Computed values

We ran HSE on the (010) surface of CrF2 (chromous fluoride) (P21/c, #14) (11.6 Å film) and found that its valence band maximum below the vacuum level is 4.81 eV.